* tetragonal Ti2Sr2BaO7 in I4/mmm: r2SCAN shear modulus 90 GPa, Young's modulus 225 GPa
* orthorhombic VCuK2S4 in Fddd: r2SCAN magnetic moment 0.0 μB per atom
* orthorhombic Ti3ZrN4 in Cmmm: PBEsol logarithmic mean energy of the phonons that couple 32.6 meV, London penetration depth without defects 35 nm, coherence length without defects 56 nm, spread of the superconducting gap over the Fermi surface 39 %, product of λ and the phonons' mean square energy 1183 meV²
* rhombohedral Sb4As3 in R-3m: G₀W₀@r²SCAN lifetime of electrons at 2 eV by G0W0 14.6 fs, inelastic mean free path of electrons at 2 eV by G0W0 10.9 nm, inelastic mean free path of electrons at 5 eV by G0W0 1.55 nm, lifetime of holes at 2 eV by G0W0 20.9 fs, inelastic mean free path of holes at 2 eV by G0W0 15.2 nm
* hexagonal PmSe in P63/mmc: r²SCAN+rVV10 (remark: 4f moments left out) magnetic moment 0.0 μB per atom
* tetragonal Ru3Zr2Y in P4/mmm: r2SCAN resistivity at 300 K of a square wire 8 nm wide in r2SCAN, with any correction for spin-orbit coupling 21.2 μΩ cm, Drude lifetime of the electrons at 300 K in r2SCAN, with any correction for spin-orbit coupling 40.2 fs, phonon-limited resistivity at 77 K by Ziman's formula in r2SCAN, with any correction for spin-orbit coupling 0.68 μΩ cm, plasma energy in r2SCAN, with any correction for spin-orbit coupling 5.19 eV, rise of the phonon-limited resistivity with temperature at 300 K in r2SCAN, with any correction for spin-orbit coupling 0.363 % per K, ratio of the highest to the lowest resistivity by direction in r2SCAN, with any correction for spin-orbit coupling 1.07
* rhombohedral In2HgTe2 in R-3m: r²SCAN+rVV10 density 6.17 g/cm³, energy above competing phases 102 meV/atom, cohesive energy 2.46 eV/atom
* TiVSnC in P-3m1: r²SCAN+rVV10 shear modulus 96 GPa, Young's modulus 237 GPa
* Y4Se3 in Cmmm: r2SCAN phonon-limited resistivity at 300 K along the best direction in r2SCAN 62.37 μΩ cm
* monoclinic SnCrTlS4 in Pm: r²SCAN+rVV10 bulk modulus 43 GPa
* K2CrO4 in Pnma, no spin: r²SCAN+U formation energy -2.1 eV per atom; vs measured: K2CrO4 (Pnma): formation enthalpy = -1403.7 kJ/mol (298 K)
* orthorhombic GeAsSe in Pnna: Boltzmann equation in r²SCAN+rVV10 share of the lattice thermal conductivity that is tunnelling between modes at 300 K by the Boltzmann equation in r2SCAN 3.17 %, ratio of the best direction's lattice thermal conductivity to the worst's at 300 K by the Boltzmann equation in r2SCAN 6.57, lattice thermal conductivity in its worst direction at 300 K by the Boltzmann equation in r2SCAN 0.80 W/(m K), mean width of the phonons, as a share of their frequency, at 300 K by the Boltzmann equation in r2SCAN 0.76 %, mean lattice thermal conductivity at 300 K by the Boltzmann equation in r2SCAN 3.62 W/(m K)
* trigonal Ho2GeCl2 in P-3m1: HSE06 formation energy -1.8 eV per atom
* cubic SnHfBa2O6 in Fm-3m: r2SCAN formation energy -3.1 eV per atom
* half-Heusler PtTiGe in F-43m: G₀W₀@r²SCAN (with r²SCAN's spin-orbit coupling added) calculated excess of the least direct gap over the band gap by G0W0 with spin-orbit coupling 0.94 eV
* C15 LaNi2 in Fd-3m: phonons alone in r²SCAN, at 300 K mean free path of electrons at 300 K in r2SCAN 5.2 nm